Simulation summary

With r²SCAN, we obtain for Au₂ZrGa (space group Fm3̄m, No. 225) a CIELAB lightness of 82, a CIELAB a* of 2, a b* of 9 and a C* (CIELAB color) of 9.
Calculations on BaRuAl₃ (space group Pm3̄m, No. 221) with r²SCAN yield an average net Bader charge per Ba atom of 1.00 e, an average net Bader charge per Ru atom of -4.55 e and an average net Bader charge per Al atom of 1.18 e.